[LAK on r2SCAN geometries] amorphous InGaZnO4 of low density (5.24 g/cm³), O atom (bonded to 2 In, 1 Ga and 1 Zn; 3.18 Å from the defect) at an O vacancy (charge 0; the missing O was bonded to 2 In and 2 Zn; nearest metals In at 1.7 Å, Zn at 1.9 Å, In at 2.1 Å, Zn at 2.1 Å and Ga at 3.4 Å) (remark: such values missed their lab check; a learned potential made the glass): C_Q (e²qQ/h) of ¹⁷O = -2.71 MHz